formula, symmetry, case, theory, result
K₂MoO₆Ti, P4/mmm, under an applied pressure of 20 GPa, r2SCAN, unit-cell edge length a 3.799 Å; c-axis lattice parameter 7.631 Å; ρ 4.794 g/cm3; nearest-neighbor distance averaged over all atoms 2.028 Å; minimum first-shell distance around O 1.837 Å; maximum first-shell bond length around oxygen 1.979 Å
Mg₆O₇Zn, C2/m, under biaxial strain of +1% in the (100) plane, rigid-ion Morse (force field), energy relative to the unstrained structure 2.029 meV/atom; average in-plane stress (tensile positive) 3.367 GPa